- reduced-density amorphous InGaZnO4 (ρ = 5.53 g cm⁻³), Ga atom (neighbours O at 1.90, 1.93, 1.93 and 1.98 Å; H at 1.68 Å; nearest metal Zn at 3.03 Å; 1.68 Å from the defect) at an O vacancy holding one H (charge -1; as H on metal; the missing O was bonded to 2 In and 1 Ga; nearest metals In at 1.4 Å, In at 2.1 Å, Ga at 2.7 Å, Ga at 3.2 Å and Zn at 3.2 Å): DFT (r2SCAN) (remark: such values missed their lab check; a learned potential made the glass; it may ionize in a larger cell; metals trap two of the electrons, and in HSE06 such forms are almost never as stable as charge +1) C_Q(⁷¹Ga) 12.7 MHz, asymmetry parameter η of the electric field gradient tensor 0.12